First-principles data

| compound | symmetry | case | functional | remark | result |
|---|---|---|---|---|---|
| Mn(MeCp)(CO)3 adsorbed on bare Cu(111) | - | molecularly adsorbed at 1.14 per nm² | r2SCAN+rVV10 | - | slab deformation energy 0.01 eV; adsorbate strain energy (distortion/interaction analysis) 0.01 eV; E_int between the deformed adsorbate and surface -0.68 eV; change in nonlocal dispersion energy on adsorption -0.55 eV |
| perovskite-phase SrTiO₃ with 2 interstitial hydrogen and 1 strontium vacancy for every 4 formula units | - | most stable arrangement identified, unstressed, Cm (No. 8), pseudo-cubic frame a ≤ b ≤ c, mechanically clamped monodomain at 0 K | DFT-LDA | the same calculation in r2SCAN+rVV10 missed its lab check; the cell is polar, so this may be a frozen ferroelectric's response; omits the quantum motion that keeps real SrTiO3 non-polar | effective dielectric constant along the a axis over a ±1 MV/cm field range 201; field-induced polarization along a at 1 MV/cm (stiffer sense) 15.71 μC/cm2; energy stored per unit volume at 1 MV/cm along a, in the less easily polarised sense 4.93 J/cm³; ΔP_a at E = 1 MV/cm (softer polarity) 19.67 μC/cm2; energy storage density (ESD) at 1 MV/cm in the softer of the ±a directions 5.32 J/cm³ |
| non-crystalline Ga₂O₃ | - | O atom (bonded to 4 Ga; 3.37 Å from the defect) at interstitial H (charge +1; as a hydroxyl; nearest metals Ga at 2.4 Å, Ga at 2.5 Å, Ga at 3.0 Å, Ga at 3.3 Å and Ga at 3.4 Å) | HSE06 on r2SCAN geometries | such values missed their lab check; a learned potential made the glass | oxygen-17 quadrupolar coupling C_Q 2.56 MHz |
| H-capped silicon (100)-(2×1) surface, one H on each atom of the dimers | - | reaction MoO2Cl2 → MoO2Cl* + Cl* (opening one of the surface's Si-Si bonds), 1.18 nm² supercell | rev-vdW-DF2//r2SCAN+rVV10 | not checked against measurements; other bonds change too | final-state energy with products adsorbed, relative to reactants at infinite separation 0.02 eV |
| Si2N2O | Cmc21 | vacancy of N next to a vacancy of Si, charge +1, spin 1, about C1 symmetry, nucleus: N with 1 N at 1.40 Å and 2 Si at 1.82 to 1.95 Å, 5.05 Å from the atom with the most spin | PBEsol on HSE06 geometries | the sign means little, as η is near 1 | ¹⁴N nuclear quadrupole coupling constant 4.03 MHz |
| the gas-phase dissociative ionization e⁻ + BCl(OH2) → B(OH2)⁺ + Cl + 2 e⁻ | - | - | r2SCAN-D4//ωB97X-D3(BJ) | not checked against measurements | thermochemical onset at 0 K 11.50 eV |
| the reaction Mo(N(CH3)2)3* → Mo(N(CH3)2)2* + N(CH3)2* on Mo(110) | - | - | harmonic transition-state theory on optB88-vdW//rev-vdW-DF2 | the same calculation in rev-vdW-DF2 missed its lab check on barriers | log₁₀ of the forward rate constant k_f (s⁻¹) at 200 °C 7.3; log₁₀ of the forward rate constant k_f (s⁻¹) at 300 °C 8.3; log₁₀ of the forward rate constant k_f (s⁻¹) at 400 °C 9.0; log10 k_b (s⁻¹ per site, unit coverages) at 300 °C 1.4 |
| SiGe (space group F-43m) doped with 8.7×10²⁰ cm⁻³ Al occupying 3.7% of the Si sublattice | - | ordered alloy, periodically repeated neutral dopants, lattice constants fixed at the undoped r2SCAN values, no SOC | LAK on r2SCAN geometries | not checked against measurements | band velocity at E_F normalised to the undoped value after correction for band folding by the dopant array 0.98; Fermi-surface spectral weight of the unfolded band 90 %; Al character of the band at the Fermi surface 3.8 %; percentage contribution of the replaced atom to the undoped band at the Fermi level 1.5 % |